Computed values

tetragonal CaAl2SiN4 (101) surface (I-42m, tetragonal) by r2SCAN => surface energy γ 2.00 J/m²
tetragonal MgGa2SnN4 (I-42m, tetragonal) by the Bethe-Salpeter equation for an X-ray absorption spectrum (on r2SCAN's bands) => X-ray absorption cross section at the first maximum of the nitrogen K edge from the Bethe–Salpeter equation 2.11 Mb